Computed values

gas-phase reaction NbEt5 → NbHEt4 + C2H4 by transition-state theory on PBE0-D3(BJ)//ωB97M-V (remark: not checked against measurements) -> log10 of the high-pressure rate constant in s⁻¹ (200 °C) -0.2, log10 of the high-pressure rate constant in s⁻¹ (300 °C) 2.0, log10 of the high-pressure rate constant in s⁻¹ (400 °C) 3.6
organosilicate glass (SiCOH) with CH2 as a quarter of its bridges (modelled as Si32C16O48H32), one NH3 molecule, at one cell's lowest site, centred 2.22 Å from the nearest atom of the undisturbed glass, closest contact H to H 2.28 Å by rev-vdW-DF2 on r2SCAN+rVV10 geometries (remark: not checked against measurements; the glass is a bond-switching model) -> solution energy (from the free gas, negative if bound) -0.44 eV
CO adsorption complex on clean W(110), coverage 0.88 per nm², intact by rev-vdW-DF2 (remark: the same calculation in r2SCAN+rVV10 missed its lab check) -> adsorption energy (negative if bound) -2.05 eV
a-In–Ga–Zn–O with cation ratio In:Ga:Zn = 1:2:1, Zn atom (bonded to 5 O; 3.79 Å from the defect) at an O vacancy holding one H (charge -1; as H on metal; the missing O was bonded to 3 In and 1 Ga; nearest metals Ga at 2.3 Å, In at 2.3 Å, In at 2.4 Å, In at 2.5 Å and Zn at 3.1 Å) by DFT (r2SCAN) (remark: such values missed their lab check; a learned potential made the glass; it may ionize in a larger cell; metals trap two of the electrons, and in HSE06 such forms are almost never as stable as charge +1; includes a lasting rearrangement of the glass) -> quadrupole coupling C_Q of ⁶⁷Zn 21.7 MHz, field-gradient asymmetry η 0.86
γ-Zn11Rh2 by rev-vdW-DF2 -> shortest Rh-Zn distance 2.599 Å, shortest Zn-Zn distance 2.602 Å
monoclinic hafnium dioxide, fluorine-for-oxygen substitution next to a hydrogen interstitial (F_O–H_i), charge +1, spin 1/2, on the O site with 3 Hf at a mean 2.08 Å, about C1 symmetry, nucleus: Hf with 7 O at 2.06 to 2.25 Å, 3.2 Å from the atom with the most spin by PBEsol on HSE06 geometries (remark: hardly checked against measurements for such a metal; this charge is never the stable one; the orbital term is left out, and may be large; the isotropic part lacks core polarization) -> isotropic ¹⁷⁷Hf hyperfine coupling a -10.3 MHz, axial ¹⁷⁷Hf hyperfine coupling b (A∥ = a + 2b) 5.19 MHz
isolated neutral Mo–Pt atom pair, lowest electronic state found, relative to the separate atoms by scalar-relativistic Hartree-Fock (remark: not checked against measurements) -> interaction energy (0.8 Å apart) 687.2 eV, interaction energy (0.9 Å apart) 409.7 eV, interaction energy (1 Å apart) 248.4 eV
extra Al atom in H-free amorphous silicon oxycarbide with 9% C, charge 0, mean over cells by PBEsol on r2SCAN geometries (remark: not checked against measurements; the glass is a bond-switching model; charge or spin leaves the guest in some cells) -> barrier to migrate 10 Å from its lowest site 2.83 eV
orthorhombic YSi (yttrium monosilicide) [Cmcm], silicon self-interstitial (Si_i) by RPBE + transition-state theory with r2SCAN vibrations (remark: the same calculation in r2SCAN missed its lab check on diffusion in compounds; a lower path may exist) -> log10 of the defect's own diffusion coefficient in cm²/s at 300 °C (along b) -11.7
am-SiO2 with a surface OH concentration of 4.1 per nm², surface O atom (bonded to H and Si, and to Mg of the adsorbate; level with the adsorbate-free surface's top heavy atom; one of 2 alike) beside intact adsorbed MgCp2, coverage 0.69 per nm² by PBEsol ΔSCF on r2SCAN+rVV10 geometries (remark: its lab check passed, but had no case like this; one small patch, and a learned potential made the glass; the surface is metastable, as it has a lower form; partly dissociated, with a bond stretched by over 18%) -> core-level O 1s binding energy (from the vacuum level of the adsorbate-free surface, calibrated to one measured line) 538.05 eV, core-level O 1s binding-energy shift (relative to the substrate's own line) -0.11 eV
the gas-phase dissociative ionization e⁻ + SnMe3(vinyl) → SnMe3 + C2H3⁺ + 2 e⁻ by ωB97M-V//ωB97X-D3(BJ) (remark: not checked against measurements) -> thermochemical threshold energy at 0 K 11.77 eV
amorphous Si3N4 with surface densities of 4.3 NH2 and 4.3 NH per nm², reaction MoO2Br2 → MoO2Br2* (in which the surface's Si-N bond parts) at a full inhibitor layer of acetic acid (bound by AcOH + NH2* → C2H3O2* + NH3; 4.3 per nm²), less one molecule per cell,, 1.16 nm² cell, gas at 10 Pa by transition-state theory on r2SCAN+rVV10 (remark: not checked against measurements; its edge-sharing tetrahedra may be unusually reactive; one patch of a glass that a learned potential made; the product can fall back, so it assumes a further step that takes 1 s; the slab has a lower form; with estimated vibrations) -> log10 of the net rate per site in s⁻¹, ignoring competing reactions (250 °C) -1.3, log10 of the net rate per site in s⁻¹, ignoring competing reactions (400 °C) -3.9, log10 of the net rate per site in s⁻¹, ignoring competing reactions (550 °C) -5.6
O in a subsurface interstitial site of stepped Ru(10-15), 1.0 O atoms/nm², most stable site up to 2.15 Å deep by rev-vdW-DF2 -> vibrational frequency of O in the fixed host (lowest of three modes) 225 cm⁻¹, vibrational frequency of O in the fixed host (middle of three modes) 564 cm⁻¹, vibrational frequency of O in the fixed host (highest of three modes) 618 cm⁻¹
a-InGaZnO4 model prepared by cooling at 270 K/ps, In atom (bonded to 6 O; 2.03 Å from the defect) at an O vacancy (charge +2; the missing O was bonded to 3 In and 1 Ga; nearest metals In at 2.0 Å, In at 2.2 Å, Ga at 2.8 Å, In at 2.8 Å and In at 3.5 Å) by DFT (r2SCAN) (remark: such values missed their lab check, which had only other elements; a learned potential made the glass; the structure isn't a minimum in HSE06; includes a lasting rearrangement of the glass) -> quadrupole coupling C_Q of ¹¹⁵In -138 MHz, field-gradient asymmetry η 0.63
SiO2/4H-SiC stack with (0001) and (000-1) interfaces, C atom (bonded to 1 C at 1.29 Å and 3 Si at 1.95 to 2.04 Å; bonded to the added C; 3.4 Å into the 4H-SiC from the interface at the C face (000-1) of 4H-SiC) at interstitial C (charge +2; 2.3 Å into the 4H-SiC from the interface at the C face (000-1) of 4H-SiC) in a stack by PBEsol ΔSCF on HSE06 geometries (remark: atoms' shifts narrowly missed their lab check; one small model of the interface; a final state kept from drawing electrons into an empty level) -> core-level C 1s binding-energy shift (relative to the same atom without the defect) 2.67 eV, initial-state part of the C 1s shift (relative to the same atom without the defect) 2.75 eV, final-state (screening) part of the C 1s shift (relative to the same atom without the defect) -0.08 eV
the reaction cyclo[CCHCHCHCH]* → cyclo[CCCHCHCH]* + H* on Si-terminated C49-TiSi2(021) (axes a < c < b) by rev-vdW-DF2 -> C-H distance in the transition state (breaking bond) 1.54 Å, magnitude of the transition state's imaginary frequency (rigid slab) 903 cm-1, net Bader charge on the adsorbate in the transition state -2.01 e, zero-point correction to the forward barrier -0.10 eV
cubic Ta (tantalum metal) [Im-3m], under a constant hydrostatic pressure of 8 GPa, in shear on (112) along [-1-11], other stresses relaxed, stress and strain counted from the hydrostatic state by DFT (r2SCAN) -> stiffness of the softest long-wavelength acoustic wave (at 10.5% shear strain) 30.8 GPa, stiffness of the softest long-wavelength acoustic wave (at 14% shear strain) 19.9 GPa
isolated neutral N–V atom pair, lowest electronic state found, relative to the separate atoms by scalar-relativistic MP2 (remark: not checked against measurements) -> interaction energy (1.4 Å apart) -5.068 eV
a free-standing (11-20) film of 6 cation layers cut from α (corundum, R-3c) Al2O3, indexed on a 4.8 × 4.8 × 13.0 Å cell, with 2 H2O taken up on each face per 36 Å² cell by r2SCAN+rVV10 (remark: not checked against measurements) -> mean bond length of OH bound to 2 cations (at the surface) 1.86 Å, mean Bader charge of OH bound to 2 cations (at the surface) -0.85 e, mean bond length of OH bound to 3 cations (at the surface) 1.97 Å, mean Bader charge of OH bound to 3 cations (at the surface) -0.88 e
atomic O on CO-precovered Rh(111) (6.0 CO/nm²), 1.01 nm² cell by rev-vdW-DF2 -> net Bader charge on the adsorbate -0.70 e, work function change on adsorption 0.05 eV, highest harmonic wavenumber of the adsorbate 495 cm-1
CO2/Mo3Si(110) (Si-terminated) by detailed balance with unit sticking on rev-vdW-DF2 (remark: this method missed its lab check on binding energies) -> log10 of the desorption rate constant in s⁻¹ (200 °C) 12.1, log10 of the desorption rate constant in s⁻¹ (300 °C) 12.9, log10 of the desorption rate constant in s⁻¹ (400 °C) 13.4
wurtzite Al0.75Sc0.25N with La on 16.7% of the cation sites, (0001) film at -2% biaxial strain, one quasi-random Al28Sc12La8N48 cell by DFT-PBEsol (remark: not checked against measurements) -> lattice constant a 3.300 Å, lattice constant c 5.297 Å
cadmoselite (cadmium(II) selenide), hafnium-for-cadmium substitution (Hf_Cd) by r2SCAN+rVV10 with HSE06 band edges (remark: a further charge may be stable) -> highest stable charge 2 e, lowest stable charge 0.00 e
surface reaction CH3C(O)2CHC(CH2)O_ads → CH3C(O)2CC(CH2)O_ads + H_ads on single-crystal Mo(111) by harmonic transition-state theory on RPBE//rev-vdW-DF2 -> log10 of the forward rate constant in s⁻¹ (200 °C) 4.7, log10 of the forward rate constant in s⁻¹ (300 °C) 6.2, log10 of the forward rate constant in s⁻¹ (400 °C) 7.3, log10 of the backward rate constant in s⁻¹ (300 °C, per site at unit coverages) 5.3
NH3 adsorbed on GaN(10-10), with one OH on each top Ga and one H on each top N, coverage 1.01 per nm², intact by rev-vdW-DF2//r2SCAN+rVV10 (remark: not checked against measurements) -> adsorption energy (negative if bound) -0.51 eV
adsorbate-free cubic-phase TaN(100) with structural distortion, surface Ta atom (bonded to 3 N, and to N of the adsorbate; level with the adsorbate-free surface's top heavy atom) beside reacted NF3 (split into N (on Ta) and 3 × F (on Ta)), coverage 0.65 per nm² by r2SCAN ΔSCF on r2SCAN+rVV10 geometries (remark: its lab check passed, but had no case like this; the thin slab distorts; the surface is metastable, as it has a lower form; the slab is probably too thin, so it may be 0.4 eV off; its calibration, in a metal, may not carry over; other products may be lower) -> core-level Ta 4f7/2 binding energy (from the Fermi level, calibrated to one measured line) 23.72 eV
reactant complex (RC) of the protolysis Al(CH3)2Cl(g) + HCOOH(g) → Al(HCOO)(CH3)Cl(g) + CH4(g), singlet by ωB97X-D3(BJ) -> H-C distance (bond that the reaction forms) 4.14 Å, H-C Mayer bond order (bond that the reaction forms) 0.00
the gas-phase dissociative ionization e⁻ + Co(CO)(NO)(CNMe) → Co(CO)(CNMe) + NO⁺ + 2 e⁻, CNMe: methyl isocyanide by ωB97M-V//ωB97X-D3(BJ) (remark: not checked against measurements; the double hybrid and the other functionals disagree; spin-contaminated) -> thermochemical threshold energy at 0 K 10.89 eV
4H-carborundum [P63mc], boron-for-silicon substitution next to the carbon self-interstitial (B_Si–C_i), 4H polytype, charge 0, Cs symmetry, local vibrational mode: the 3rd highest of 5 by RPBE at r2SCAN's lattice -> harmonic wavenumber 1060 cm-1
Ir(111) + 11.8 F/nm² (adsorbed on the bare surface), reaction F(g) → F(surface), 0.76 nm² cell by RPBE//r2SCAN+rVV10 (remark: r2SCAN+rVV10 missed its lab check) -> mean reaction energy (from zero up to this coverage) -3.03 eV
hydrogen loss from adsorbed SiH2 (SiH2* → SiH* + H*) on the Mo/Si-terminated (110) slab of tetragonal MoSi2 by rev-vdW-DF2 (remark: this method missed its lab check; only an estimate, as no saddle converged) -> activation barrier from the adsorbed reactant 0.10 eV
breakup of surface-bound CH3CC into an adsorbed CH2CC fragment and one hydrogen adatom on the scandium/silicon-terminated (010) face of ScSi (c the shortest axis, b the longest) by harmonic transition-state theory on r2SCAN+rVV10//rev-vdW-DF2 (remark: the same calculation in rev-vdW-DF2 missed its lab check on barriers) -> log10 of the forward rate constant in s⁻¹ (200 °C) 4.2, log10 of the forward rate constant in s⁻¹ (300 °C) 5.5, log10 of the forward rate constant in s⁻¹ (400 °C) 6.5, log10 of the backward rate constant in s⁻¹ (300 °C, per site at unit coverages) 3.7